DFT results

formula; space group; functional; electronic dielectric permittivity εel (r2SCAN meta-GGA)
Li₅AsO₅; No. 12; r²SCAN; 3.15
ZnCN₂; No. 122; r²SCAN; 3.51
AlScMg₁₂Li₂O₁₆; No. 166; r²SCAN; 3.09
ZnHfN2; P3m1; r²SCAN; 7.47